DFT results

r2SCAN+rVV10 gives a lone W atom adsorbed on Cu(111) with both in-plane lattice constants expanded by 1.5% a d_min(adatom–Cu) at the saddle point of the lowest-energy hopping path of 2.46 angstrom, an adatom height at the transition state of the easiest hop, relative to the clean surface's outermost atom of 1.92 angstrom, a Bader partial charge at the lowest-barrier hop's transition state of 0.26 e and a magnitude of the adatom's Hirshfeld magnetic moment (spin only) at the easiest hop's transition state of 3.72 Bohr magnetons.